Formula & Symmetry & System & Method & Remark & Result \\
\hline
Sn2SrSb2 & R-3m, rhombohedral & constrained to the SrAl2Sb2 lattice & DFT-HSE06 & - & density of states within about 0.2 eV of the Fermi level 0.254 states/eV per atom \\
Au2Nb & P6/mmm, hexagonal & P = 12 GPa & DFT-PBEsol & - & density of states within about 0.2 eV of the Fermi level 0.296 states/eV per atom; mean Fermi velocity 6.625 10⁵ m/s \\
ordered BaFeRhSb0.5As1.5 & C2, monoclinic & - & DFT-PBEsol & - & density of states within about 0.2 eV of the Fermi level 0.596 states/eV per atom \\
ZnTi2Hf & P4/mmm, tetragonal & - & DFT-PBEsol & - & density of states within about 0.2 eV of the Fermi level 0.996 states/eV per atom; shear modulus (Hill average) 57.65 GPa; Young's modulus (Hill average) 148.5 GPa; elastic constant C11 179.8 GPa; elastic constant C12 90.38 GPa; elastic constant C13 84.87 GPa \\
Ti2CN & Cmc2_1, orthorhombic & - & DFT-r2SCAN & doubtful: the average over energy may be far from the value at the Fermi level itself, and can even change the other way & density of states within about 0.2 eV of the Fermi level 0.606 states/eV per atom \\
Cu2BaP2 & P4/nmm, tetragonal & - & HISS & - & density of states within about 0.2 eV of the Fermi level 0.298 states/eV per atom \\
Ga2Rh2Ge & P-3m1, trigonal & - & DFT-r2SCAN & - & density of states within about 0.2 eV of the Fermi level 0.463 states/eV per atom \\
Zr4CN3 & Pm, monoclinic & constrained to the Nb4CN3 lattice & DFT-PBEsol & - & density of states within about 0.2 eV of the Fermi level 0.301 states/eV per atom \\
Au2BaP2 & I4/mmm, tetragonal & - & WC & - & density of states within about 0.2 eV of the Fermi level 0.226 states/eV per atom \\
Cu4PdZr & F-43m, cubic & - & DFT-HSE06 & - & density of states within about 0.2 eV of the Fermi level 0.295 states/eV per atom; shear modulus (Hill average) 49.32 GPa; Young's modulus (Hill average) 133.4 GPa; elastic constant C11 229.2 GPa; elastic constant C12 111.3 GPa; elastic constant C44 43.77 GPa \\
HfCu2P2 & P-3m1, trigonal & P = 4 GPa & optB88-vdW & - & density of states within about 0.2 eV of the Fermi level 0.122 states/eV per atom \\
VW2Ta3 & P4/mmm, tetragonal & - & WC & - & density of states within about 0.2 eV of the Fermi level 1.039 states/eV per atom \\
Ga2V2Y & I4/mmm, tetragonal & - & DFT-PBEsol & - & density of states within about 0.2 eV of the Fermi level 0.973 states/eV per atom \\
Sr2TiNbO6 & I4/m & +3% uniaxial strain along [110], other dimensions held & BLYP & - & density of states within about 0.2 eV of the Fermi level 0.231 states/eV per atom \\
HfZr4Cu & P4/mmm & - & optB88-vdW & - & density of states within about 0.2 eV of the Fermi level 1.222 states/eV per atom \\
Zn4La & I4/mmm, tetragonal & - & DFT-PBEsol & - & density of states within about 0.2 eV of the Fermi level 0.335 states/eV per atom; Drude plasma energy (mean over directions) 4.932 eV; Drude plasma energy (in the basal plane) 4.567 eV; Drude plasma energy (along c) 5.591 eV; resistivity times mean free path, ρλ (mean over directions) 15.58 10⁻¹⁶ Ω m²; resistivity times mean free path, ρλ (in the basal plane) 18.14 10⁻¹⁶ Ω m² \\
NbTiCN & I-4m2, tetragonal & - & DFT-r2SCAN & - & density of states within about 0.2 eV of the Fermi level 0.358 states/eV per atom \\
PdBaP & P6_3/mmc, hexagonal & - & DFT (LDA) & doubtful & density of states within about 0.2 eV of the Fermi level 0.625 states/eV per atom \\
face-centered cubic Au & - & -3% [001] uniaxial strain & HISS & - & density of states within about 0.2 eV of the Fermi level 0.220 states/eV per atom; mean Fermi velocity 17.33 10⁵ m/s; energy relative to the unstrained cell 2.365 meV/atom; uniaxial stress, positive in tension -1.298 GPa \\
MoNbS3Se & P3m1, trigonal & +1.5% [11-20] uniaxial strain & GFN1-xTB (tight binding) & doubtful: it relaxed to a cell whose proportions differ from the given one's by over 8% & density of states within about 0.2 eV of the Fermi level 0.796 states/eV per atom; energy relative to the unstrained cell 1.452 meV/atom; uniaxial stress, positive in tension 1.667 GPa \\
CoRhYP2 & I-4m2, tetragonal & constrained to the CaRhCoP2 lattice & MS-PBEl & - & density of states within about 0.2 eV of the Fermi level 0.333 states/eV per atom; spin polarisation near the Fermi level 13.28 %; largest spin moment on one atom 1.167 μB \\
WOBr3 & C2/m & -2% uniaxial strain along [100] & vdW-DF-cx & - & density of states within about 0.2 eV of the Fermi level 0.965 states/eV per atom; energy relative to the unstrained cell 0.775 meV/atom; uniaxial stress, positive in tension -0.591 GPa \\
ZnZrSb2 & Amm2, orthorhombic & - & DFT-HSE06 & - & density of states within about 0.2 eV of the Fermi level 0.481 states/eV per atom \\
Zr2HfSe3Te3 & Cm, monoclinic & - & DFT-HSE06 & - & density of states within about 0.2 eV of the Fermi level 0.071 states/eV per atom \\
Hf2Zr2C & P-3m1 & - & WC & - & density of states within about 0.2 eV of the Fermi level 0.704 states/eV per atom \\
WC-type OsB & - & - & DFT-r2SCAN & - & density of states within about 0.2 eV of the Fermi level 0.243 states/eV per atom; mean Fermi velocity 7.914 10⁵ m/s; Drude plasma energy (mean over directions) 6.564 eV; Drude plasma energy (in the basal plane) 7.202 eV; Drude plasma energy (along c) 5.053 eV; resistivity times mean free path, ρλ (mean over directions) 10.21 10⁻¹⁶ Ω m² \\
NiAs-type AlAs & P6_3/mmc, hexagonal & +2.4% biaxial strain in (0001), no Poisson relaxation & SCAN & - & density of states within about 0.2 eV of the Fermi level 0.143 states/eV per atom; energy relative to the unstrained cell 13.12 meV/atom; mean in-plane stress, positive in tension 4.755 GPa \\
Co2HfSi2 & I4/mmm & +2.4% shear strain between [100] and [001] & AM05 & - & density of states within about 0.2 eV of the Fermi level 0.511 states/eV per atom; energy relative to the unstrained cell 2.880 meV/atom; shear stress 2.973 GPa \\
VBaN3 & Cmcm, orthorhombic & P = 16 GPa & N12 & - & density of states within about 0.2 eV of the Fermi level 0.241 states/eV per atom \\
ordered Nb0.25Ta0.75 & P4_2/mmc, tetragonal & constrained to the NbW3 lattice & DFT-HSE06 & - & density of states within about 0.2 eV of the Fermi level 0.626 states/eV per atom \\
ZnCdPdSc & F-43m, cubic & - & DFT (LDA) & - & density of states within about 0.2 eV of the Fermi level 0.585 states/eV per atom; mean Fermi velocity 5.482 10⁵ m/s \\
PtW & Amm2, orthorhombic & - & OFR2 & - & density of states within about 0.2 eV of the Fermi level 0.567 states/eV per atom \\